DFT results

Formula & Space group & System & Functional & Remark & Result \\
\hline
Mn3Ag2 & I4/mmm & - & DFT-HSE06 & - & calculated energy gap 0.00 eV \\
Ga2Hg3O6 & R-3c, no. 167 & - & DFT-PBEsol & - & electron band mass 0.93 m_0 \\
Sn2GeS6 & P-3m1, no. 164 & on the lattice of Sn2GeSe6 & sX-LDA & - & calculated energy gap 1.00 eV \\
Ni3Sn-type InTi3 & - & -0.5% uniaxial strain along [1-100] & r2SCAN-L & - & calculated energy gap 0.00 eV \\
CuNi5P & P4/mmm, no. 123 & - & DFT-HSE06 & doubtful: it includes the strain energy of another functional's geometry & formation enthalpy -0.16 eV/atom \\
MnGeSe4 & P2/m, no. 10 & spins alternating (100) planes & DFT-HSE06 & - & largest atomic spin magnetic moment 3.556 μB \\
Ga6InSb7 & R3, no. 146 & - & HSEsol & - & calculated energy gap 0.55 eV \\
Mg7CdS6Se2 & P3m1, no. 156 & - & DFT-PBEsol & - & electron band mass 0.26 m_0 \\